DFT results

Crystal; Space group; Case; Theory; Remark; Result
IrAl; Pm-3m; Li on Al's site; r2SCAN; "not checked against measurements; the ideal crystal is unstable in this method; may not be converged with the cell's size"; heat of solution of lithium (references: bulk Li and bulk Al) -0.15 eV
RuTi; Pm-3m; N trapped at a vacancy of Ti, N next to 1 Ru and 4 Ti, one Ru atom moved from its own site to a site of Ti, including the vacancy's formation, N taken from NH3 with release of H2, removed Ti referred to the pure element; r2SCAN+rVV10 on rescaled r2SCAN geometries; not checked against measurements; "solution energy E_sol excluding zero-point energy 4.21 eV; solution energy with zero-point vibrational energy (ZPVE) evaluated at the r2SCAN level 3.80 eV"
Al; Fm-3m; Be on Al's site; RPBE on r2SCAN geometries; not checked against measurements; E_sol(Be) vs. bulk Be 0.64 eV
TiB2; P6/mmm; Mn on Ti's site, rich limits set by the pure elements or spontaneous vacancies, ignoring other compounds; optB86b-vdW on r2SCAN geometries; "not checked against measurements; may not be converged with the cell's size"; "heat of solution of bulk manganese at the Ti-rich limit 3.12 eV; heat of solution of bulk manganese at the B-rich limit -0.17 eV"
excess Ru atom in non-crystalline Y2O3; -; charge +1, Fermi level at mid-gap, mean over cells' lowest sites; PBEsol on r2SCAN geometries; "not checked against measurements; a learned potential made the glass; the glass settled further in some cells"; "E_sol vs. bulk Ru 3.01 eV; solution energy (atomic Ru reference) -4.76 eV"
Ta2AlC; P6_3/mmc; indium interstitial; PBEsol on r2SCAN geometries; "not checked against measurements; it pushes an atom of Al off its site"; E_sol(In) vs. bulk In 2.72 eV
TiC; Fm-3m; substitutional lanthanum on the titanium site; RPBE on r2SCAN geometries; not checked against measurements; heat of solution of lanthanum (references: bulk La and bulk Ti) 6.83 eV
HfN; Fm-3m; P trapped at a vacancy of Hf, P next to 1 N, including the vacancy's formation, P taken from PH3 with release of H2, removed Hf referred to the pure element; RPBE on rescaled r2SCAN geometries; not checked against measurements; "solution energy E_sol excluding zero-point energy 4.89 eV; solution energy with zero-point vibrational energy (ZPVE) evaluated at the r2SCAN level 4.73 eV"
amorphous ZrSiO4; -; one H2 molecule, at one cell's lowest site, centred 2.79 Å from the nearest atom of the undisturbed glass, closest contact H to O 2.47 Å; rev-vdW-DF2 on r2SCAN+rVV10 geometries; "not checked against measurements; a learned potential made the glass"; ΔE_sol (free gas → dissolved state, negative if exothermic) -0.13 eV
ScAl; Pm-3m; substitutional iridium on the aluminum site, rich limits set by the pure elements or spontaneous vacancies, ignoring other compounds; r2SCAN; not checked against measurements; "heat of solution of bulk iridium at the Sc-rich limit -2.30 eV; heat of solution of bulk iridium at the Al-rich limit -1.32 eV"
Ni2Si; Pnma; substitutional rhenium on the silicon site, rich limits set by the pure elements or spontaneous vacancies, ignoring other compounds; optB86b-vdW on r2SCAN geometries; not checked against measurements; "heat of solution of bulk rhenium at the Ni-rich limit 1.63 eV; heat of solution of bulk rhenium at the Si-rich limit 3.24 eV"
Mo2C; Pbcn; niobium interstitial; optB86b-vdW on r2SCAN geometries; "not checked against measurements; it pushes an atom of Mo off its site"; E_sol(Nb) vs. bulk Nb 4.91 eV